ωB97M-V/SMD//B3LYP-D4 predicts that the first intermediate in the aqueous cleavage of the Ge-O bond of Ge(OH)3-OGe(OH)3 (a cluster model of GeO2) by water (4 further explicit waters, in pure water, associative path; at this point: adduct) has a WBI(Ge–O_leaving) of 0.71, a central Ge atomic charge (IAO) of 1.73 e and a charge of the departing O atom in the intrinsic atomic orbital basis of -0.95 e.